First-principles data

Task: estimate the transition-state theory on optB88-vdW//r2SCAN+rVV10 result for HfCl4 adsorbed on a full inhibitor layer of benzoic acid (bound by PhCOOH + OH* → C7H5O2* + H2O; 5.0 per nm²) on amorphous HfO$_{2}$ with 6.7×10¹⁴ OH/cm² (lateral cell area 1.19 nm², under 10 Pa of gas) (remark: not checked against measurements; one patch of a glass that a learned potential made; with estimated vibrations).
Answer: base-10 logarithm of the equilibrium fractional coverage of the intact adsorbate at 250 °C, without reactions -8.0

Task: estimate the transition-state theory on optB88-vdW//r2SCAN+rVV10 result for HfCl4 adsorbed on a full inhibitor layer of (tert-butyl)(dimethylamino)dimethylsilane (bound by SiMe2(tBu)(NMe2) + H* → SiC6H15* + C2H7N; 2.1 per nm²) on amorphous SiO2 with 4.1 OH per nm² (1.45 nm² cell) (remark: not checked against measurements; one patch of a glass that a learned potential made; the slab has a lower form; with estimated vibrations).
Answer: E$_{a}$(molecular desorption, 250 °C) in the Arrhenius rate law 0.88 eV, log10 of the molecular desorption rate constant in s⁻¹ at 150 °C 7.3, log10 of the molecular desorption rate constant in s⁻¹ at 250 °C 9.3 and log10 of the molecular desorption rate constant in s⁻¹ at 350 °C 10.6

Task: estimate the transition-state theory on rev-vdW-DF2//r2SCAN+rVV10 result for the reaction AlMe2(OiPr) → AlC4H10O* + CH3* (AlMe2(OiPr) = isopropoxodimethylaluminium) at a full inhibitor layer of aniline (bound by aniline → C6H6N* + ½ H2; 2.7 per nm²) on clean W(110) surface (lateral cell area 1.48 nm², under 10 Pa of gas) (remark: not checked against measurements; an unconfirmed saddle; the inhibitors move aside, over an unknown barrier; the product can fall back, so it assumes a further step that takes 1 s; the top may be a constrained point on the way into the layer; with estimated vibrations).
Answer: log10 of the net rate per site in s⁻¹ at 150 °C, ignoring competing reactions -12.1, log10 of the net rate per site in s⁻¹ at 250 °C, ignoring competing reactions -12.8 and log10 of the net rate per site in s⁻¹ at 350 °C, ignoring competing reactions -13.3

Task: estimate the transition-state theory on r2SCAN+rVV10 result for bis(cyclopentadienyl)dimethylhafnium adsorbed on a full inhibitor layer of acetylacetone (enol) (bound by Hacac → C5H7O2* + ½ H2; 2.7 per nm²) on clean Cu(111) surface (cell footprint 1.48 nm²) (remark: not checked against measurements; with estimated vibrations).
Answer: E$_{a}$(molecular desorption, 250 °C) in the Arrhenius rate law 0.53 eV, log₁₀ of the Arrhenius prefactor for desorption of the intact molecule, in s⁻¹, at 250 °C 17.8, log10 of the molecular desorption rate constant in s⁻¹ at 150 °C 11.5 and log10 of the molecular desorption rate constant in s⁻¹ at 250 °C 12.7